Q: What does r²SCAN give for Hg(Hf) in baddeleyite-type HfO2 (net spin moment: 1 μB for charge -3, 0 μB for charge -4, metastable defect configuration for charge -4) (remark: one charge is never the lowest (negative U))?
A: The mass-weighted displacement ΔQ between the charge states (-3/-4) is 15.80 amu^½ Å and the largest displacement of an atom between the charge states (-3/-4) is 1.06 Å.